Simulation summary

Within PBEsol, a neutral Na self-interstitial (Na_{i}) in CuNaO2 (No. 63) (32-atom supercell, elemental reference states) (remark: doubtful) is found to have a formation energy of -1.38 eV. Fe replacing Mn (Fe_{Mn}) in cubic MnKF3 (1 of 8 replaced) was studied in PBEsol, where its lattice constant a equals 4.172 Å, its mean distance from the doped site to its 6 nearest neighbours equals 2.065 Å and its change in volume per atom equals -0.749 %. The (001) surface of CsSeO4 (I41/amd) (3.6 Å film) was studied in PBEsol, where its surface energy equals 0.11 J/m². Sn5Ge11 (No. 6) was studied in LDA, where its calculated band gap equals 0.00 eV. AlInO3 (11-20) (No. 161) (10.4 Å thick film) was studied in PBE, where its surface energy equals 1.22 J/m². Sc2InBN4 (010) (No. 8) (3.4 Å thick film) was studied in PBEsol (remark: doubtful: the cells may differ in a second way, such as a distortion that only some of them made, so their differences needn't come from the stated change), where its surface energy equals 0.59 J/m². AlGaSc3N5 (No. 8) was studied in HSE06, where its calculated widest gap near the Fermi level equals 1.749 eV and its calculated gap between filled and empty levels equals 1.749 eV. Within HSE06+D3(BJ)-ATM, Ga2ScInO6 (No. 146) is found to have a calculated widest gap near the Fermi level of 4.559 eV and a calculated gap between filled and empty levels of 4.559 eV.